Relaxed structures from a DFT study of W on Si's site at the threading edge (a-type) dislocation in SiC (P63mc)

They can include metastable forms and reference structures, such as a clean host or a free molecule. Learned potentials proposed many of the starting structures, and made any amorphous part.

The defect in the dipole's cell (C240Si239W, charge +1, net moment 1 μB), relaxed in r2SCAN:
480
Lattice="13.9724 -16.1839 0.0157 16.7774 16.1839 -0.0009 0 0 10.0766" pbc="T T T"
Si 19.752 -5.745 0.013
Si 3.01 -3.272 0.005
Si 8.904 -3.334 0.008
Si 11.852 -3.202 0.008
Si 9.947 -0.526 0.008
Si 12.96 -0.448 0.008
Si 16.016 -0.387 0.013
Si 23.344 -0.291 0.011
Si 4.048 2.11 0.011
Si 7.646 2.097 0.024
Si 10.845 2.241 0.005
Si 9.008 4.913 0.003
Si 16.813 13.044 0
Si 4.809 -0.773 0.076
Si 7.116 -0.805 0.111
Si 19.15 -0.24 0.066
C 5.96 -3.474 1.848
C 22.55 2.479 1.844
C 14.843 -13.966 1.9
C 10.426 -11.252 1.887
C 13.495 -11.275 1.897
C 16.628 -11.31 1.908
C 8.995 -8.601 1.881
C 12.038 -8.607 1.891
C 15.118 -8.586 1.901
C 18.234 -8.563 1.908
C 21.333 -8.54 1.911
C 7.484 -6.014 1.874
C 10.505 -5.968 1.886
C 13.533 -5.904 1.895
C 16.623 -5.836 1.901
C 22.902 -5.761 1.907
C 19.76 -5.728 1.914
C 8.911 -3.37 1.883
C 3.024 -3.266 1.886
C 11.856 -3.227 1.896
C 14.892 -3.163 1.899
C 24.608 -3.066 1.908
C 18.035 -3.035 1.907
C 21.386 -2.974 1.895
C 7.305 -0.763 1.935
C 4.68 -0.68 1.927
C 1.837 -0.494 1.875
C 10.039 -0.548 1.887
C 12.979 -0.457 1.893
C 16.001 -0.387 1.901
C 26.526 -0.411 1.901
C 29.589 -0.445 1.898
C 23.412 -0.28 1.906
C 19.013 -0.061 1.919
C 4.104 2.099 1.897
C 7.502 2.057 1.905
C 10.772 2.212 1.895
C 28.511 2.25 1.892
C 13.875 2.299 1.886
C 25.489 2.312 1.879
C 16.83 2.423 1.868
C 19.761 2.548 1.853
C 5.818 4.817 1.895
C 8.976 4.886 1.903
C 12.101 4.974 1.893
C 15.154 5.044 1.884
C 24.183 5.016 1.874
C 18.167 5.094 1.875
C 21.18 5.137 1.868
C 22.723 7.644 1.873
C 10.47 7.671 1.894
C 13.562 7.701 1.888
C 16.615 7.713 1.882
C 19.652 7.69 1.875
C 21.201 10.213 1.872
C 18.178 10.329 1.881
C 12.054 10.391 1.889
C 15.14 10.375 1.885
C 16.819 13.03 1.886
C 13.764 13.062 1.888
Si 13.21 -14.86 2.527
Si 11.92 -12.161 2.524
Si 15.018 -12.184 2.524
Si 10.499 -9.493 2.522
Si 13.566 -9.494 2.526
Si 16.67 -9.493 2.527
Si 19.789 -9.509 2.527
Si 9 -6.864 2.521
Si 5.948 -6.822 2.518
Si 12.031 -6.84 2.524
Si 15.096 -6.783 2.526
Si 18.214 -6.713 2.529
Si 21.327 -6.682 2.532
Si 4.452 -4.251 2.513
Si 7.456 -4.298 2.514
Si 10.423 -4.217 2.521
Si 13.414 -4.12 2.524
Si 16.515 -4.025 2.526
Si 26.14 -4.003 2.534
Si 19.723 -3.858 2.54
Si 22.971 -3.947 2.54
Si 5.982 -1.772 2.51
Si 8.733 -1.627 2.52
Si 3.194 -1.504 2.533
Si 11.575 -1.442 2.52
Si 14.57 -1.375 2.514
Si 24.906 -1.289 2.544
Si 28.004 -1.347 2.531
Si 17.708 -1.228 2.508
Si 5.707 0.98 2.472
Si 9.278 1.171 2.506
Si 2.37 1.255 2.506
Si 12.433 1.318 2.514
Si 15.464 1.394 2.511
Si 26.924 1.359 2.526
Si 23.927 1.475 2.52
Si 18.365 1.571 2.474
Si 4.208 3.915 2.502
Si 7.418 3.894 2.502
Si 10.59 4.017 2.512
Si 13.679 4.092 2.515
Si 25.647 4.078 2.518
Si 16.692 4.175 2.511
Si 22.634 4.204 2.504
Si 19.704 4.261 2.508
Si 8.929 6.722 2.518
Si 12.035 6.777 2.518
Si 15.099 6.815 2.517
Si 18.135 6.836 2.515
Si 21.181 6.847 2.517
Si 24.228 6.755 2.515
Si 19.666 9.414 2.518
Si 10.483 9.49 2.518
Si 13.588 9.487 2.518
Si 16.643 9.469 2.518
Si 15.26 12.146 2.518
Si 18.27 12.079 2.52
Si 17.065 14.804 2.516
Si 21.819 -1.27 2.615
W 21.119 1.136 2.55
C 5.959 -1.863 4.326
C 21.119 1.625 4.338
C 13.259 -14.867 4.426
C 11.941 -12.171 4.42
C 15.036 -12.187 4.424
C 10.506 -9.505 4.413
C 13.574 -9.501 4.421
C 16.677 -9.494 4.429
C 19.792 -9.521 4.436
C 9.001 -6.878 4.404
C 12.029 -6.853 4.415
C 5.944 -6.835 4.398
C 15.092 -6.793 4.426
C 18.217 -6.716 4.436
C 21.328 -6.688 4.44
C 4.445 -4.281 4.385
C 7.456 -4.33 4.39
C 10.419 -4.244 4.404
C 13.392 -4.136 4.419
C 16.495 -4.043 4.431
C 26.165 -4.017 4.435
C 19.732 -3.831 4.447
C 8.756 -1.704 4.401
C 3.237 -1.527 4.407
C 11.526 -1.471 4.414
C 14.498 -1.406 4.411
C 28.067 -1.361 4.425
C 17.589 -1.313 4.394
C 22.023 -1.301 4.41
C 24.995 -1.31 4.426
C 5.655 1.058 4.417
C 9.255 1.173 4.423
C 2.408 1.259 4.417
C 12.379 1.307 4.42
C 26.974 1.345 4.419
C 15.402 1.381 4.416
C 23.975 1.421 4.41
C 18.297 1.575 4.404
C 4.213 3.924 4.412
C 7.41 3.867 4.416
C 10.576 4.006 4.417
C 13.659 4.076 4.416
C 25.663 4.056 4.412
C 16.673 4.159 4.409
C 22.657 4.198 4.386
C 19.673 4.257 4.388
C 8.923 6.708 4.421
C 24.232 6.748 4.401
C 12.031 6.766 4.418
C 15.095 6.803 4.412
C 18.127 6.828 4.4
C 21.177 6.831 4.395
C 19.664 9.4 4.396
C 10.486 9.48 4.423
C 13.596 9.476 4.415
C 16.649 9.461 4.406
C 15.286 12.135 4.41
C 18.288 12.066 4.4
C 17.119 14.788 4.411
C 22.98 -3.954 4.452
Si 14.878 -13.972 5.048
Si 10.442 -11.263 5.044
Si 13.511 -11.283 5.044
Si 16.635 -11.316 5.041
Si 8.998 -8.609 5.04
Si 12.041 -8.617 5.043
Si 15.118 -8.596 5.044
Si 18.235 -8.577 5.047
Si 21.331 -8.555 5.05
Si 7.48 -6.033 5.04
Si 10.497 -5.985 5.042
Si 13.52 -5.919 5.044
Si 16.61 -5.855 5.047
Si 19.762 -5.744 5.049
Si 5.955 -3.522 5.044
Si 8.898 -3.426 5.048
Si 3.05 -3.282 5.034
Si 11.822 -3.246 5.042
Si 14.852 -3.183 5.044
Si 4.793 -0.7 5.001
Si 12.888 -0.47 5.049
Si 26.615 -0.423 5.049
Si 23.542 -0.341 5.041
Si 7.49 2.014 5.04
Si 4.106 2.111 5.023
Si 10.741 2.207 5.04
Si 28.554 2.241 5.047
Si 13.824 2.29 5.045
Si 22.618 2.472 5.027
Si 19.705 2.551 5.04
Si 5.817 4.803 5.032
Si 8.965 4.863 5.029
Si 12.086 4.963 5.036
Si 15.137 5.035 5.04
Si 24.199 5.015 5.034
Si 18.149 5.097 5.036
Si 21.179 5.114 5.029
Si 22.719 7.634 5.037
Si 10.47 7.657 5.036
Si 13.563 7.692 5.037
Si 16.614 7.709 5.036
Si 19.651 7.681 5.035
Si 21.199 10.199 5.037
Si 18.189 10.321 5.035
Si 12.071 10.378 5.038
Si 15.155 10.368 5.037
Si 16.855 13.021 5.036
Si 13.805 13.054 5.035
Si 22.91 -5.778 5.057
Si 17.999 -3.077 5.053
Si 24.654 -3.085 5.053
Si 21.422 -2.959 5.087
Si 7.271 -1.027 5.098
Si 9.958 -0.565 5.064
Si 1.917 -0.504 5.057
Si 29.662 -0.454 5.054
Si 15.844 -0.375 5.053
Si 18.596 -0.061 5.136
Si 25.53 2.291 5.051
Si 16.777 2.417 5.061
C 14.865 -13.968 6.942
C 10.437 -11.25 6.929
C 13.503 -11.272 6.934
C 16.627 -11.308 6.937
C 9.003 -8.583 6.92
C 12.039 -8.599 6.93
C 15.116 -8.587 6.937
C 18.234 -8.577 6.946
C 21.333 -8.55 6.949
C 7.485 -6.001 6.914
C 10.495 -5.95 6.924
C 13.522 -5.899 6.933
C 16.615 -5.848 6.944
C 19.753 -5.743 6.949
C 5.955 -3.499 6.905
C 8.872 -3.353 6.913
C 3.042 -3.28 6.903
C 11.816 -3.221 6.926
C 14.862 -3.165 6.934
C 18.005 -3.069 6.947
C 24.601 -3.066 6.949
C 5.134 -0.784 6.875
C 6.773 -0.809 6.888
C 9.805 -0.551 6.941
C 2.038 -0.509 6.939
C 12.867 -0.467 6.933
C 29.681 -0.452 6.941
C 15.903 -0.407 6.93
C 26.605 -0.421 6.938
C 18.935 -0.306 6.899
C 23.562 -0.338 6.917
C 4.107 2.114 6.927
C 7.582 2.089 6.937
C 10.791 2.228 6.936
C 28.541 2.246 6.936
C 13.87 2.296 6.935
C 25.518 2.299 6.933
C 16.856 2.373 6.939
C 22.62 2.539 6.882
C 19.743 2.573 6.892
C 5.829 4.796 6.933
C 8.992 4.9 6.925
C 12.107 4.985 6.928
C 15.161 5.036 6.926
C 24.202 5.05 6.912
C 18.16 5.115 6.912
C 21.181 5.172 6.894
C 10.47 7.681 6.931
C 13.567 7.705 6.928
C 16.615 7.724 6.919
C 19.648 7.709 6.91
C 22.724 7.668 6.911
C 21.198 10.222 6.91
C 18.184 10.337 6.914
C 12.055 10.396 6.932
C 15.148 10.383 6.924
C 16.849 13.032 6.919
C 13.782 13.064 6.924
C 22.882 -5.74 6.956
C 21.311 -2.88 6.976
Si 4.581 -2.493 7.545
Si 22.334 0.839 7.533
Si 20.116 0.895 7.546
Si 21.193 3.483 7.545
Si 16.521 -13.111 7.57
Si 13.357 -13.049 7.568
Si 11.99 -10.37 7.564
Si 15.082 -10.39 7.565
Si 18.227 -10.433 7.568
Si 8.963 -10.316 7.561
Si 7.489 -7.714 7.56
Si 10.521 -7.706 7.563
Si 13.566 -7.691 7.564
Si 16.661 -7.672 7.567
Si 19.776 -7.616 7.569
Si 5.958 -5.182 7.561
Si 8.963 -5.098 7.566
Si 11.967 -5.007 7.562
Si 15.023 -4.967 7.564
Si 18.134 -4.891 7.568
Si 24.491 -4.868 7.57
Si 21.312 -4.786 7.577
Si 7.343 -2.548 7.568
Si 10.246 -2.332 7.564
Si 13.254 -2.258 7.562
Si 16.327 -2.202 7.566
Si 26.261 -2.194 7.568
Si 19.514 -2.079 7.565
Si 23.081 -2.084 7.573
Si 3.758 0.34 7.566
Si 8.087 0.336 7.587
Si 0.564 0.445 7.56
Si 11.227 0.452 7.571
Si 14.278 0.519 7.573
Si 25.167 0.535 7.57
Si 28.214 0.478 7.571
Si 17.264 0.617 7.59
Si 5.837 2.926 7.57
Si 9.12 3.091 7.559
Si 12.27 3.195 7.563
Si 27.075 3.172 7.567
Si 15.305 3.267 7.571
Si 24.129 3.323 7.552
Si 18.25 3.393 7.56
Si 7.386 5.772 7.555
Si 10.517 5.861 7.556
Si 13.61 5.921 7.559
Si 16.641 5.976 7.558
Si 19.659 5.998 7.556
Si 22.716 5.958 7.556
Si 21.19 8.512 7.556
Si 8.904 8.591 7.558
Si 12.02 8.597 7.557
Si 15.099 8.614 7.557
Si 18.143 8.595 7.555
Si 19.73 11.16 7.555
Si 13.637 11.285 7.555
Si 16.706 11.264 7.555
Si 18.426 13.902 7.555
Si 15.384 13.959 7.554
C 8.95 -10.312 9.443
C 7.492 -7.699 9.439
C 5.962 -5.152 9.433
C 8.981 -5.08 9.448
C 4.524 -2.478 9.428
C 7.402 -2.505 9.433
C 3.568 0.369 9.435
C 8.289 0.376 9.442
C 20.409 0.89 9.427
C 22.038 0.857 9.423
C 15.356 3.278 9.448
C 24.094 3.324 9.422
C 18.294 3.39 9.426
C 21.196 3.527 9.408
C 16.656 5.978 9.443
C 19.662 6.012 9.432
C 22.718 5.973 9.431
C 21.194 8.523 9.437
C 15.097 8.62 9.449
C 18.139 8.602 9.442
C 19.715 11.166 9.444
C 16.688 11.273 9.448
C 18.374 13.914 9.446
C 15.333 13.968 9.449
C 14.434 -15.726 9.46
C 16.49 -13.101 9.473
C 13.317 -13.039 9.463
C 11.975 -10.362 9.456
C 15.07 -10.381 9.467
C 18.227 -10.431 9.475
C 10.522 -7.697 9.45
C 13.568 -7.679 9.461
C 16.666 -7.661 9.469
C 19.775 -7.6 9.476
C 22.877 -7.584 9.476
C 11.985 -4.989 9.457
C 15.043 -4.95 9.462
C 18.15 -4.87 9.471
C 24.476 -4.857 9.472
C 21.313 -4.779 9.478
C 10.3 -2.307 9.453
C 13.31 -2.239 9.459
C 16.385 -2.18 9.466
C 26.208 -2.186 9.469
C 23.024 -2.083 9.478
C 19.573 -2.048 9.49
C 11.345 0.474 9.452
C 14.39 0.533 9.459
C 25.03 0.548 9.464
C 28.125 0.488 9.463
C 17.442 0.611 9.455
C 5.842 2.887 9.468
C 9.156 3.109 9.467
C 12.316 3.21 9.459
C 27.033 3.183 9.452
C 7.388 5.777 9.462
C 10.53 5.873 9.46
C 13.625 5.931 9.452
C 12.018 8.607 9.455
C 13.617 11.294 9.452
Si 14.815 -13.962 10.087
Si 13.482 -11.265 10.084
Si 16.61 -11.303 10.088
Si 10.418 -11.238 10.08
Si 8.996 -8.574 10.079
Si 12.034 -8.591 10.081
Si 15.111 -8.579 10.084
Si 18.232 -8.572 10.086
Si 21.333 -8.543 10.089
Si 7.485 -5.978 10.079
Si 10.503 -5.941 10.081
Si 13.532 -5.887 10.082
Si 16.624 -5.836 10.083
Si 22.886 -5.742 10.085
Si 5.955 -3.435 10.063
Si 14.897 -3.148 10.082
Si 24.578 -3.052 10.087
Si 18.038 -3.048 10.084
Si 21.32 -2.918 10.072
Si 1.906 -0.497 10.068
Si 26.503 -0.407 10.088
Si 29.597 -0.442 10.088
Si 13.926 2.311 10.078
Si 25.463 2.316 10.074
Si 28.491 2.255 10.084
Si 16.921 2.391 10.069
Si 22.567 2.539 10.058
Si 19.815 2.568 10.064
Si 5.828 4.795 10.072
Si 12.127 4.997 10.077
Si 15.182 5.051 10.076
Si 18.185 5.122 10.075
Si 24.186 5.053 10.074
Si 21.185 5.194 10.075
Si 10.477 7.688 10.075
Si 13.57 7.716 10.075
Si 16.62 7.73 10.075
Si 19.652 7.725 10.076
Si 22.728 7.681 10.075
Si 21.202 10.244 10.076
Si 18.174 10.343 10.076
Si 12.048 10.406 10.073
Si 15.137 10.392 10.074
Si 13.749 13.076 10.074

The defect in the dipole's cell (C240Si239W, charge +2), relaxed in r2SCAN:
480
Lattice="13.9724 -16.1839 0.0157 16.7774 16.1839 -0.0009 0 0 10.0766" pbc="T T T"
Si 3.011 -3.271 0.004
Si 8.904 -3.334 0.007
Si 11.851 -3.202 0.007
Si 9.947 -0.526 0.008
Si 12.959 -0.448 0.008
Si 16.014 -0.39 0.014
Si 4.049 2.11 0.01
Si 7.647 2.098 0.024
Si 10.845 2.241 0.005
Si 9.008 4.913 0.002
Si 4.809 -0.773 0.075
Si 7.116 -0.804 0.111
Si 19.151 -0.248 0.064
C 5.96 -3.474 1.848
C 14.841 -13.966 1.898
C 10.424 -11.255 1.887
C 13.494 -11.276 1.896
C 16.627 -11.31 1.907
C 8.995 -8.602 1.881
C 12.037 -8.608 1.891
C 15.118 -8.586 1.899
C 18.234 -8.562 1.906
C 21.333 -8.537 1.908
C 7.484 -6.015 1.874
C 10.504 -5.968 1.885
C 13.532 -5.904 1.894
C 16.623 -5.836 1.898
C 22.902 -5.761 1.901
C 19.762 -5.724 1.909
C 8.911 -3.37 1.883
C 3.025 -3.266 1.886
C 11.856 -3.227 1.896
C 14.892 -3.162 1.898
C 24.614 -3.072 1.899
C 18.034 -3.036 1.903
C 21.392 -2.973 1.874
C 7.305 -0.763 1.935
C 4.681 -0.68 1.925
C 1.837 -0.494 1.873
C 10.04 -0.547 1.887
C 12.982 -0.457 1.894
C 16.008 -0.388 1.903
C 26.528 -0.412 1.894
C 29.59 -0.445 1.895
C 23.427 -0.3 1.881
C 19.032 -0.075 1.925
C 4.104 2.1 1.896
C 7.503 2.058 1.904
C 10.776 2.213 1.896
C 28.506 2.249 1.89
C 13.881 2.299 1.888
C 25.477 2.307 1.874
C 16.842 2.419 1.871
C 19.766 2.549 1.87
C 22.53 2.464 1.858
C 5.819 4.818 1.893
C 8.977 4.888 1.902
C 12.103 4.975 1.894
C 15.156 5.042 1.887
C 24.182 5.013 1.875
C 18.167 5.095 1.881
C 21.18 5.126 1.873
C 22.722 7.64 1.875
C 10.471 7.673 1.892
C 13.563 7.7 1.888
C 16.615 7.712 1.884
C 19.653 7.686 1.878
C 21.202 10.212 1.873
C 18.179 10.327 1.882
C 12.056 10.389 1.885
C 15.141 10.375 1.884
C 16.82 13.03 1.885
C 13.766 13.062 1.884
Si 13.211 -14.86 2.525
Si 11.921 -12.161 2.523
Si 15.018 -12.183 2.523
Si 10.5 -9.492 2.522
Si 13.566 -9.494 2.525
Si 16.67 -9.493 2.526
Si 19.788 -9.509 2.525
Si 9 -6.863 2.521
Si 5.948 -6.822 2.52
Si 12.03 -6.84 2.523
Si 15.095 -6.784 2.524
Si 18.212 -6.714 2.525
Si 21.325 -6.683 2.528
Si 4.452 -4.251 2.513
Si 7.456 -4.298 2.514
Si 10.423 -4.217 2.521
Si 13.412 -4.12 2.524
Si 16.511 -4.028 2.525
Si 22.984 -3.955 2.53
Si 26.148 -4.009 2.529
Si 19.716 -3.859 2.532
Si 5.982 -1.772 2.51
Si 8.733 -1.626 2.52
Si 3.194 -1.504 2.532
Si 11.575 -1.442 2.521
Si 14.57 -1.377 2.515
Si 24.931 -1.306 2.535
Si 28.011 -1.35 2.528
Si 17.708 -1.236 2.511
Si 5.707 0.979 2.472
Si 9.28 1.171 2.506
Si 2.371 1.255 2.505
Si 12.434 1.318 2.515
Si 15.465 1.391 2.515
Si 26.925 1.356 2.524
Si 23.934 1.459 2.526
Si 18.359 1.552 2.493
Si 4.208 3.916 2.501
Si 7.418 3.895 2.501
Si 10.59 4.017 2.512
Si 13.678 4.093 2.517
Si 25.648 4.08 2.518
Si 16.692 4.177 2.517
Si 22.641 4.211 2.515
Si 19.696 4.273 2.523
Si 8.929 6.722 2.516
Si 12.035 6.778 2.518
Si 15.099 6.815 2.519
Si 18.134 6.839 2.519
Si 21.182 6.847 2.522
Si 24.23 6.758 2.517
Si 19.668 9.415 2.52
Si 10.486 9.489 2.515
Si 13.59 9.485 2.516
Si 16.644 9.47 2.519
Si 15.264 12.146 2.516
Si 18.272 12.078 2.52
Si 17.067 14.804 2.514
Si 21.914 -1.315 2.579
W 21.098 1.182 2.568
C 5.959 -1.864 4.326
C 21.129 1.679 4.339
C 13.259 -14.867 4.423
C 11.942 -12.171 4.418
C 15.037 -12.187 4.423
C 10.506 -9.505 4.413
C 13.574 -9.502 4.42
C 16.678 -9.494 4.427
C 19.792 -9.519 4.434
C 9.002 -6.877 4.404
C 12.029 -6.853 4.414
C 5.944 -6.836 4.399
C 15.092 -6.793 4.424
C 18.217 -6.714 4.432
C 21.327 -6.682 4.435
C 4.445 -4.282 4.385
C 7.456 -4.33 4.389
C 10.418 -4.244 4.404
C 13.391 -4.137 4.418
C 16.492 -4.045 4.429
C 26.164 -4.015 4.43
C 22.974 -3.924 4.442
C 19.727 -3.823 4.438
C 8.755 -1.704 4.4
C 3.237 -1.527 4.406
C 11.526 -1.471 4.414
C 14.496 -1.407 4.412
C 28.065 -1.361 4.42
C 17.585 -1.318 4.394
C 24.989 -1.309 4.415
C 21.998 -1.249 4.357
C 5.656 1.058 4.416
C 9.256 1.174 4.423
C 2.409 1.259 4.415
C 12.38 1.307 4.421
C 26.973 1.345 4.415
C 15.404 1.382 4.419
C 23.975 1.427 4.41
C 18.301 1.568 4.417
C 4.213 3.925 4.411
C 7.41 3.869 4.415
C 10.576 4.007 4.417
C 13.659 4.077 4.418
C 25.663 4.057 4.412
C 16.674 4.157 4.414
C 22.662 4.21 4.391
C 19.674 4.257 4.398
C 8.922 6.711 4.419
C 12.029 6.77 4.417
C 15.095 6.802 4.413
C 18.127 6.827 4.403
C 21.177 6.83 4.399
C 24.233 6.751 4.402
C 19.664 9.399 4.397
C 10.482 9.491 4.419
C 13.595 9.477 4.414
C 16.649 9.46 4.406
C 15.286 12.135 4.408
C 18.289 12.066 4.399
C 17.119 14.787 4.409
Si 14.88 -13.971 5.046
Si 10.447 -11.26 5.044
Si 13.514 -11.282 5.043
Si 16.636 -11.316 5.04
Si 9.002 -8.605 5.042
Si 12.043 -8.616 5.043
Si 15.119 -8.597 5.043
Si 18.235 -8.577 5.045
Si 21.331 -8.555 5.048
Si 7.48 -6.032 5.04
Si 10.498 -5.984 5.042
Si 13.519 -5.919 5.043
Si 16.608 -5.857 5.045
Si 19.759 -5.747 5.045
Si 5.955 -3.521 5.044
Si 8.897 -3.425 5.048
Si 3.051 -3.281 5.033
Si 11.821 -3.246 5.042
Si 14.849 -3.184 5.045
Si 24.657 -3.083 5.049
Si 4.793 -0.7 5.001
Si 12.884 -0.469 5.05
Si 26.619 -0.42 5.046
Si 23.546 -0.324 5.036
Si 7.489 2.014 5.039
Si 4.107 2.112 5.022
Si 10.74 2.208 5.04
Si 28.558 2.243 5.046
Si 13.821 2.292 5.047
Si 22.638 2.498 5.043
Si 5.818 4.803 5.031
Si 8.964 4.863 5.029
Si 12.084 4.965 5.037
Si 15.134 5.036 5.043
Si 24.208 5.024 5.039
Si 18.143 5.101 5.044
Si 21.18 5.119 5.039
Si 22.721 7.636 5.039
Si 10.466 7.66 5.035
Si 13.562 7.693 5.038
Si 16.613 7.71 5.039
Si 19.651 7.684 5.039
Si 21.199 10.2 5.038
Si 18.19 10.322 5.035
Si 12.071 10.379 5.036
Si 15.155 10.368 5.036
Si 16.856 13.021 5.035
Si 13.808 13.054 5.033
Si 22.903 -5.771 5.054
Si 17.991 -3.08 5.052
Si 21.393 -2.944 5.071
Si 7.271 -1.027 5.098
Si 9.957 -0.564 5.064
Si 1.919 -0.503 5.056
Si 29.665 -0.453 5.052
Si 15.833 -0.374 5.057
Si 25.539 2.297 5.051
Si 16.773 2.418 5.068
Si 19.69 2.56 5.067
Si 18.571 -0.069 5.154
C 14.865 -13.968 6.94
C 13.503 -11.272 6.933
C 16.627 -11.307 6.936
C 10.437 -11.25 6.929
C 9.004 -8.582 6.921
C 12.039 -8.599 6.929
C 15.116 -8.587 6.936
C 18.234 -8.575 6.944
C 21.333 -8.547 6.946
C 7.485 -6.001 6.914
C 10.495 -5.95 6.923
C 13.522 -5.899 6.933
C 16.614 -5.848 6.942
C 19.751 -5.74 6.943
C 22.881 -5.734 6.949
C 5.955 -3.499 6.905
C 8.871 -3.353 6.913
C 3.042 -3.28 6.903
C 11.816 -3.221 6.926
C 14.861 -3.165 6.933
C 18.003 -3.07 6.945
C 24.602 -3.064 6.942
C 5.134 -0.784 6.874
C 6.772 -0.808 6.888
C 9.804 -0.55 6.941
C 2.038 -0.509 6.937
C 12.866 -0.466 6.934
C 29.682 -0.452 6.939
C 15.902 -0.406 6.933
C 26.604 -0.421 6.932
C 18.933 -0.308 6.907
C 23.557 -0.337 6.906
C 4.107 2.115 6.926
C 7.582 2.09 6.937
C 10.791 2.229 6.936
C 28.541 2.246 6.934
C 13.87 2.297 6.937
C 25.517 2.3 6.931
C 16.856 2.373 6.945
C 22.621 2.542 6.889
C 19.742 2.573 6.909
C 5.829 4.798 6.932
C 8.992 4.901 6.924
C 12.107 4.987 6.929
C 15.162 5.036 6.929
C 18.16 5.115 6.919
C 24.204 5.051 6.916
C 21.181 5.171 6.903
C 10.469 7.684 6.929
C 13.567 7.706 6.927
C 16.616 7.724 6.921
C 19.648 7.709 6.913
C 22.724 7.668 6.913
C 21.198 10.222 6.911
C 18.184 10.337 6.914
C 12.056 10.397 6.928
C 15.148 10.383 6.923
C 16.85 13.032 6.917
C 13.783 13.064 6.921
C 21.308 -2.866 6.96
Si 4.581 -2.492 7.545
Si 22.332 0.839 7.529
Si 16.522 -13.11 7.569
Si 13.36 -13.048 7.566
Si 11.992 -10.369 7.564
Si 15.083 -10.39 7.564
Si 18.227 -10.433 7.567
Si 8.966 -10.313 7.563
Si 7.491 -7.712 7.561
Si 10.522 -7.704 7.563
Si 13.567 -7.691 7.563
Si 16.66 -7.673 7.565
Si 19.775 -7.617 7.566
Si 5.958 -5.181 7.562
Si 8.963 -5.097 7.566
Si 11.966 -5.007 7.562
Si 15.021 -4.968 7.563
Si 18.131 -4.893 7.565
Si 24.493 -4.868 7.565
Si 21.31 -4.787 7.566
Si 7.343 -2.547 7.568
Si 10.245 -2.332 7.564
Si 13.252 -2.258 7.563
Si 16.324 -2.204 7.566
Si 26.264 -2.195 7.563
Si 19.508 -2.081 7.563
Si 23.082 -2.087 7.56
Si 3.759 0.341 7.566
Si 8.086 0.337 7.587
Si 0.566 0.446 7.559
Si 11.225 0.453 7.571
Si 14.274 0.52 7.575
Si 25.17 0.536 7.561
Si 28.218 0.479 7.567
Si 17.258 0.618 7.598
Si 20.113 0.892 7.553
Si 5.837 2.926 7.57
Si 9.119 3.092 7.559
Si 12.267 3.196 7.564
Si 27.079 3.174 7.565
Si 15.302 3.269 7.575
Si 24.133 3.327 7.555
Si 18.245 3.395 7.57
Si 21.194 3.486 7.554
Si 7.386 5.772 7.554
Si 10.516 5.861 7.556
Si 13.608 5.922 7.56
Si 16.639 5.979 7.562
Si 19.658 6.001 7.561
Si 22.718 5.961 7.56
Si 21.19 8.514 7.559
Si 8.903 8.591 7.554
Si 12.021 8.597 7.555
Si 15.098 8.614 7.557
Si 18.143 8.597 7.557
Si 19.73 11.161 7.555
Si 13.638 11.285 7.553
Si 16.707 11.264 7.554
Si 18.427 13.902 7.554
Si 15.387 13.959 7.551
C 8.95 -10.312 9.444
C 7.491 -7.7 9.44
C 5.962 -5.152 9.433
C 8.981 -5.08 9.447
C 4.524 -2.478 9.427
C 7.402 -2.505 9.433
C 3.568 0.369 9.434
C 8.289 0.377 9.442
C 20.412 0.885 9.433
C 22.042 0.853 9.42
C 24.093 3.323 9.427
C 18.294 3.389 9.435
C 21.196 3.524 9.422
C 16.657 5.978 9.447
C 19.663 6.01 9.438
C 22.718 5.971 9.436
C 21.195 8.522 9.439
C 15.098 8.619 9.449
C 18.14 8.6 9.444
C 19.716 11.165 9.444
C 13.619 11.294 9.449
C 16.689 11.273 9.447
C 18.375 13.914 9.444
C 15.334 13.967 9.446
C 14.434 -15.726 9.458
C 16.49 -13.101 9.472
C 13.317 -13.04 9.461
C 11.974 -10.362 9.456
C 15.07 -10.382 9.466
C 18.227 -10.43 9.473
C 10.522 -7.697 9.45
C 13.568 -7.68 9.46
C 16.665 -7.661 9.467
C 19.775 -7.599 9.473
C 22.877 -7.582 9.473
C 11.984 -4.989 9.457
C 15.042 -4.95 9.462
C 18.149 -4.87 9.468
C 24.477 -4.858 9.466
C 21.313 -4.776 9.467
C 10.3 -2.306 9.452
C 13.311 -2.238 9.459
C 16.385 -2.18 9.465
C 26.211 -2.187 9.463
C 19.572 -2.051 9.486
C 23.027 -2.086 9.465
C 11.346 0.475 9.452
C 14.392 0.533 9.461
C 25.032 0.546 9.454
C 28.125 0.487 9.459
C 17.446 0.609 9.461
C 5.842 2.887 9.467
C 9.157 3.11 9.467
C 12.317 3.21 9.46
C 27.033 3.182 9.451
C 15.358 3.277 9.453
C 7.389 5.779 9.461
C 10.531 5.874 9.459
C 13.627 5.93 9.454
C 12.02 8.606 9.453
Si 14.816 -13.962 10.085
Si 13.483 -11.265 10.083
Si 16.61 -11.303 10.086
Si 10.419 -11.237 10.08
Si 8.997 -8.572 10.079
Si 12.034 -8.59 10.081
Si 15.111 -8.58 10.082
Si 18.231 -8.573 10.084
Si 21.332 -8.543 10.086
Si 7.485 -5.977 10.079
Si 10.503 -5.941 10.081
Si 13.53 -5.887 10.081
Si 16.621 -5.838 10.08
Si 19.75 -5.745 10.083
Si 22.887 -5.742 10.076
Si 5.956 -3.434 10.063
Si 14.894 -3.149 10.081
Si 18.034 -3.052 10.079
Si 24.584 -3.057 10.075
Si 21.321 -2.922 10.052
Si 1.908 -0.497 10.067
Si 26.509 -0.409 10.079
Si 29.6 -0.442 10.084
Si 23.355 -0.297 10.061
Si 13.925 2.311 10.08
Si 25.466 2.314 10.066
Si 28.493 2.255 10.081
Si 16.919 2.389 10.07
Si 22.57 2.532 10.052
Si 19.811 2.562 10.06
Si 5.828 4.795 10.071
Si 12.127 4.998 10.078
Si 15.181 5.052 10.078
Si 18.184 5.125 10.08
Si 24.187 5.055 10.075
Si 21.186 5.197 10.08
Si 10.477 7.689 10.072
Si 13.572 7.715 10.075
Si 16.62 7.732 10.077
Si 19.653 7.727 10.078
Si 22.728 7.683 10.076
Si 21.203 10.245 10.077
Si 18.175 10.344 10.076
Si 12.051 10.404 10.069
Si 15.14 10.392 10.073
Si 16.816 13.044 10.075
Si 13.754 13.075 10.069
